{"formula": "(1̄11)-oriented monoclinic HfO₂ after surface hydroxylation (2.3 × 10¹⁴ terminal and 2.3 × 10¹⁴ bridging OH groups/cm²)", "case": "Cl atom (bonded to Al, and to Hf of the surface; accepting an H bond from O) of intact adsorbed AlMeCl2, θ = 0.76 nm⁻²", "xc": "PBEsol ΔSCF on r2SCAN+rVV10 geometries", "remark": "not checked against measurements; a bond of the surface opens", "core-level Cl 2p3/2 binding-energy shift (relative to Cl bonded to Al in gaseous AlMeCl2) [eV]": -1.73}
{"formula": "hydroxylated wurtzite ZnO(0001) with a bridging OH density of 5.6 × 10¹⁴ cm⁻²", "case": "Cl atom (bonded to 2 F, and to O of the surface) of intact adsorbed ClF3, θ = 0.92 nm⁻²", "xc": "r2SCAN ΔSCF on r2SCAN+rVV10 geometries", "remark": "not checked against measurements; the slab has an unscreened polarization field; partly dissociated, with a bond stretched by over 18%; at best metastable, as a reacted form is lower; a bond of the surface opens; less sure, as electrons probably drifted into a level that the hole pulls down", "Cl 2p3/2 core-level shift with respect to Cl bound to 3 F atoms in gaseous ClF₃ [eV]": -6.22, "core-hole screening part of the Cl 2p3/2 CLS relative to Cl coordinated to 3 F in an isolated ClF₃ molecule [eV]": -2.99}
{"formula": "clean α-Al₂O₃(0001) surface", "case": "Cl atom (in Cl5W; bonded to W, and to Al of the surface; Cl-W 2.87 Å, Cl-surface Al 2.23 Å) of reacted WCl6 (split into Cl5OW (with O from the slab, on Al) and Cl (on Al)), θ = 0.73 nm⁻²", "xc": "PBEsol ΔSCF on r2SCAN+rVV10 geometries", "remark": "not checked against measurements; other products may be lower", "Cl 2p3/2 binding energy minus that of Cl bonded to W in gaseous WCl₆ [eV]": -1.84}
{"formula": "hydroxylated monoclinic ZrO₂ (1̄11) facet with 4.5 μ-OH groups per nm²", "case": "Cl atom (in Cl4Ta; bonded to Ta; accepting an H bond from O) of the adsorbed product of the step O-H* + TaCl5 → O-TaCl4* + HCl, θ = 0.75 nm⁻²", "xc": "r2SCAN ΔSCF on r2SCAN+rVV10 geometries", "remark": "not checked against measurements; the product may have lower forms", "Cl 2p3/2 binding energy shift with respect to the mean Cl bonded to Ta in the free TaCl₅ molecule (5 atoms) [eV]": -2.41, "initial-state Cl 2p3/2 core-level shift vs. Cl bonded to Ta in gas-phase TaCl₅, averaged over 5 such atoms [eV]": -1.38, "final-state (screening) contribution to the Cl 2p3/2 binding-energy shift relative to Cl bonded to Ta in gaseous TaCl₅, averaged over 5 such atoms [eV]": -1.03}